DFT results

ScGa2Al2N5 in C2/m, on the lattice of ScIn2Al2N5 | LDA | calculated band gap Eg: 1.8 eV
ZnPtZr₄ in #12, uniaxial strain ε = +1% along [100] | PET-OMat-S (machine-learned potential) | V/N: 20 Å^3/atom
Rb6ClBr5 in C2/m, +0.5% biaxial strain in the (100) plane | r2SCAN+D4 | calculated band gap Eg: 4.9 eV
K2NiF4-type TiSr₂O₄ | MACE-MPA-0 (machine-learned potential) | B0: 120 GPa
InRbS₂ in #122, 1.5 GPa | PBEsol | calculated band gap Eg: 1.8 eV
AuLaBaSi₃ in #38 | LDA | V/N: 23 Å^3/atom
ordered Ge₀.₂₅Si₀.₇₅O₂ in #65, biaxially strained by +1% in the (001) plane, cell otherwise fixed | PBEsol | average nearest-neighbor distance ⟨dNN⟩: 1.787 Å | shortest center-to-vertex distance in the Ge coordination polyhedron: 1.864 Å | maximum distance from Ge to its first-shell neighbors: 1.920 Å
GaRbO₂ in #227, 5 GPa | WC | V/N: 18 Å^3/atom
WMoO6 in Amm2, +2% biaxial strain in the (001) plane | CHGNet 0.3.0 (machine-learned potential) | elastic strain energy: 9.065 meV/atom | average in-plane stress (σxx + σyy)/2 (tensile > 0): 5.175 GPa
Pb₃S₂Se in #164, uniaxial strain ε = -0.75% along [0001] | SevenNet-0 (machine-learned potential) (remark: without LO-TO splitting) | maximum zone-center phonon frequency (no LO-TO splitting): 221 1/cm
InN in F-43m | HSE06 | calculated band gap Eg: 0.4 eV; vs measured: band gap 0.61 eV (zincblende, direct)
AlMg₅Li₆ in #156 | PBE | DOS within ~0.4 eV of EF: 0.350 states/eV per atom
Si2C in P3m1, at 4 GPa | MACE-MPA-0 (machine-learned potential) | V/N: 12 Å^3/atom
Zn₄PbS₅ in #119 | LDA (remark: without LO-TO splitting) | maximum zone-center phonon frequency (no LO-TO splitting): 335 1/cm
AlNiCu₂ in #216, 10 GPa | PBE | V/N: 11 Å^3/atom
HgNb in #51 | r2SCAN | ΔHf: 0.2 eV/atom